DFT results

| Compound | Case | Functional | Remark | Quadrupole coupling C_Q of ²H [MHz] | Field-gradient asymmetry η |
|---|---|---|---|---|---|
| amorphous InGaZnO4 of low density (5.53 g/cm³) | H atom (neighbours In at 1.73 Å (which has 4 O); nearest O at 2.27 and 2.79 Å) at an O vacancy holding one H (charge +1; as H on metal; the missing O was bonded to 3 Ga and 1 Zn; nearest metals Ga at 2.1 Å, Zn at 2.2 Å, Ga at 2.4 Å, Ga at 2.5 Å and Ga at 3.1 Å) | LAK on r2SCAN geometries | such values missed their lab check, which had only other elements; a learned potential made the glass; the structure isn't a minimum in HSE06 | 0.056 | 0.05 |